First-principles data

| Crystal | Case | Method | Remark | Result |
|---|---|---|---|---|
| Hf_Ga-H complex near the a-Al2O3/a-InGaZnO4 interface | d_int = 3.8 Å (in a-InGaZnO4, from interface #1) | TASK | one site in one model; the glass itself may hold the carrier; includes a wider rearrangement of the stack; the same calculation in HSE06 missed its lab check | transition level above valence band of amorphous InGaZnO4 (+2/0) 2.31 eV |
| C in place of O with additional F near the interface of amorphous SiO2 atop amorphous InGaZnO4 in model 2 | d_int = 2.0 Å (in a-InGaZnO4, from interface #1) | r2SCAN meta-GGA | one site in one model; one charge is only metastable; the glass itself may hold the carrier; includes a wider rearrangement of the stack; the same calculation in HSE06 missed its lab check | transition level above valence band of amorphous InGaZnO4 (+3/+2) 2.31 eV; transition level above valence band of amorphous InGaZnO4 (+3/+1) 1.76 eV |